Calculated properties

tetragonal La2SbAs (space group P4/mmm)
functional: LDA
ΔE_mix vs. Fm-3m LaSb and Fm-3m LaAs: 46.39 meV/atom